Calculated properties

When Ge2AlTaO6 in R-3, no. 148 is calculated with mBEEF (remark: doubtful: it includes the strain energy of another functional's geometry), the formation energy is -2.35 eV/atom.
We ran WC on Sc3Hf3MnTeSe in P-6 (no spin) and found that its calculated band gap is 0.00 eV.
When MnPtSeS3 in Cm, no. 8 is calculated with TASK, the magnetic moment is 0.51 μB/atom.
When A15 V3Pt in Pm-3n, no. 223 (-3% axial strain along [111] at fixed cross-section) is calculated with LDA, the calculated band gap is 0.00 eV. Measurements on unstrained V3Pt (A15, Pm-3n) find a band gap of 0 eV (a metal, no gap).
We ran r2SCAN on FeCo6Ni2 in Immm, no. 71 (remark: doubtful: two programs disagree under PBEsol) and found that its formation energy is -0.01 eV/atom.
We ran HSE12s on MgMnIn4Se8 in R3m, no. 160 (remark: not the ground state) and found that its largest spin moment on one atom is 4.597 μB.
When Pb3SeTe2 in Cmmm (at 4 GPa) is calculated with PET-OMat-S (machine-learned potential), the volume is 28.1 Å³/atom.
We ran HSEsol+SOC on NbPdSi in Pnma, no. 62 (+1.2% equibiaxial strain in (010)) and found that its calculated band gap is 0.00 eV.
We ran PBEsol on CrV2CN2 in Fmmm, no. 69 (+1% equibiaxial strain in (001)) and found that its density of states within about 0.4 eV of the Fermi level is 0.741 states/eV per atom, its largest spin moment on one atom is 1.270 μB, its energy relative to the unstrained cell is 3.707 meV/atom and its mean in-plane stress, positive in tension is 7.146 GPa.
We ran rVV10 on CH4N2O in P21212 (at 2 GPa) and found that its lattice constant c is 4.662 Å, its density is 1.694 g/cm³, its mean distance to the nearest neighbour is 1.084 Å, its shortest distance from N to its first shell of neighbours is 1.020 Å and its longest distance from N to its first shell of neighbours is 1.020 Å.
We ran PET-OMat-S (machine-learned potential) on Hf3Co4Ga in P4/mmm and found that its volume is 14.9 Å³/atom.
When NbVRu3Si2 in R3m, no. 160 (+1% equibiaxial strain in (0001)) is calculated with PBEsol, the density of states within about 0.2 eV of the Fermi level is 0.131 states/eV per atom, the energy relative to the unstrained cell is 3.636 meV/atom and the mean in-plane stress, positive in tension is 4.061 GPa.
When Cu2HgTiSe2Te2 in C2 is calculated with PBEsol, the formation energy is -0.31 eV/atom.
When β-MoB in Cmcm, no. 63 (+1.6% axial strain along [010] at fixed cross-section) is calculated with AM05 (remark: doubtful: the k-mesh, or the interpolation on it, may be too coarse), the density of states within about 0.2 eV of the Fermi level is 0.481 states/eV per atom and the mean Fermi velocity is 5.558 10⁵ m/s.
When CrPtF6 in P-1, no. 2 is calculated with HSE06, the magnetic moment is 0.25 μB/atom.
When TiNb2AlC3 in R3m, no. 160 is calculated with PBEsol, the formation energy is -0.37 eV/atom.